tetragonal PbZnSTe (space group I-4m2, tetragonal)
functional: DFT-r2SCAN
theoretical density: 6.851 g/cc
mean nearest-neighbor separation: 2.644 Å
cell parameter a: 6.124 Å
c-axis lattice parameter: 11.17 Å
⟨dNN⟩ (Zn site, 6-fold coordination): 2.885 Å

tetragonal CsZn4Bi3 (space group P4/mmm, tetragonal)
functional: DFT-r2SCAN
theoretical density: 7.100 g/cc
mean nearest-neighbor separation: 2.938 Å
cell parameter a: 4.560 Å
c-axis lattice parameter: 11.49 Å
⟨dNN⟩ (Zn site, 9-fold coordination): 3.086 Å

MgCd3Hf4N8 (space group C2)
functional: DFT-HSE06
theoretical density: 8.160 g/cc
mean nearest-neighbor separation: 2.091 Å
cell parameter a: 7.026 Å
cell parameter along the b axis: 9.789 Å
c-axis lattice parameter: 7.027 Å
angle between the a and c axes of the conventional cell: 90.01 °

tetragonal FeAu (space group P4/mmm, tetragonal)
functional: DFT-r2SCAN
theoretical density: 13.95 g/cc
mean nearest-neighbor separation: 2.766 Å
cell parameter a: 2.782 Å
c-axis lattice parameter: 3.888 Å
⟨dNN⟩ (Fe site, 12-fold coordination): 2.771 Å

Hf3ZrC2S2 (space group P-6m2), P-6m2 order with 15% unlike pairs
functional: DFT-r2SCAN
theoretical density: 9.920 g/cc
mean nearest-neighbor separation: 2.383 Å
cell parameter a: 3.387 Å
c-axis lattice parameter: 24.09 Å

tetragonal Ag2MgSiO4 (space group I-4, tetragonal)
functional: DFT-r2SCAN
theoretical density: 5.326 g/cc
mean nearest-neighbor separation: 1.863 Å
cell parameter a: 4.960 Å
c-axis lattice parameter: 8.417 Å
⟨dNN⟩ (Mg site, 4-fold coordination): 1.938 Å

monoclinic Mg2Ta2O7 (space group C2/m, monoclinic)
functional: DFT-PBEsol
theoretical density: 5.823 g/cc
mean nearest-neighbor separation: 1.896 Å
cell parameter a: 6.534 Å
cell parameter along the b axis: 8.774 Å
c-axis lattice parameter: 5.297 Å
angle between the a and c axes of the conventional cell: 101.0 °

Sc2S2Te (space group Immm)
functional: DFT-HSE06
theoretical density: 3.726 g/cc
mean nearest-neighbor separation: 2.634 Å
cell parameter a: 3.908 Å
cell parameter along the b axis: 5.084 Å
c-axis lattice parameter: 12.63 Å
⟨dNN⟩ (Sc site, 6-fold coordination): 2.679 Å

monoclinic Cr2Rh2CoNi (space group Pm, monoclinic)
functional: DFT-r2SCAN
theoretical density: 10.08 g/cc
mean nearest-neighbor separation: 2.481 Å
cell parameter a: 4.410 Å
cell parameter along the b axis: 4.072 Å
c-axis lattice parameter: 4.484 Å
angle between the a and c axes of the conventional cell: 119.1 °

B2 WMo (space group Pm-3m, cubic), biaxial ε∥ = +2%, (001) plane
functional: DFT-r2SCAN
theoretical density: 14.30 g/cc
mean nearest-neighbor separation: 2.764 Å
smallest first-neighbour distance of tungsten: 2.764 Å
longest W–neighbour distance in the first coordination sphere: 2.764 Å
lattice strain perpendicular to the (001) planes: -1.297 %

tetragonal NdScAs (space group I4/mmm, tetragonal)
functional: DFT-PBEsol
theoretical density: 6.361 g/cc
mean nearest-neighbor separation: 2.923 Å
cell parameter a: 4.170 Å
c-axis lattice parameter: 15.86 Å
⟨dNN⟩ (As site, 9-fold coordination): 2.985 Å

triclinic Au5AsS4 (space group P-1, triclinic)
functional: DFT-PBEsol
theoretical density: 10.20 g/cc
mean nearest-neighbor separation: 2.338 Å
cell parameter a: 3.666 Å
cell parameter along the b axis: 7.365 Å
c-axis lattice parameter: 7.637 Å
⟨dNN⟩ (As site, 6-fold coordination): 2.570 Å

H8Zn3P2O12 (space group P21/c)
functional: DFT-HSE06
theoretical density: 3.321 g/cc
mean nearest-neighbor separation: 1.331 Å
cell parameter a: 9.398 Å
cell parameter along the b axis: 4.697 Å
c-axis lattice parameter: 10.47 Å
angle between the a and c axes of the conventional cell: 97.42 °
measured: H8Zn3P2O12 (hopeite, orthorhombic, Pnma): density = 3.05 g/cm³ (specific gravity of mineral)

Au2CoSn (space group Fm-3m)
functional: DFT-PBEsol
remark: not the ground state
theoretical density: 14.22 g/cc
mean nearest-neighbor separation: 2.788 Å
cell parameter a: 6.438 Å
shortest distance between gold and a neighbouring atom: 2.788 Å

rhombohedral SnSc6Te10 (space group R-3m, rhombohedral)
functional: r2SCAN+D3(BJ)
theoretical density: 5.393 g/cc
mean nearest-neighbor separation: 2.901 Å
cell parameter a: 4.157 Å
c-axis lattice parameter: 102.7 Å
⟨dNN⟩ (Sc site, 6-fold coordination): 2.943 Å

Ag2ZnBr4 (space group Aem2)
functional: DFT-PBEsol
theoretical density: 5.058 g/cc
mean nearest-neighbor separation: 2.485 Å
cell parameter a: 8.209 Å
cell parameter along the b axis: 8.012 Å
c-axis lattice parameter: 11.99 Å
average Br-site bond length (first coordination sphere): 2.507 Å